MgO (Pm-3m), at 8 GPa; TPSS; mean electron mass 0.29 m_e
BaO$_{8}$SnV$_{2}$ (P$\bar{3}$m1); TASK (remark: doubtful); mean electron mass 2.76 m_e
Mg$_{2}$Pb$_{3}$SSe$_{4}$ (R3m); vdW-DF-C09; mean electron mass 0.76 m_e
arsenic pentachloride (AsCl$_{5}$) (C2/m), at 0.5 GPa; LDA; mean electron mass 0.57 m_e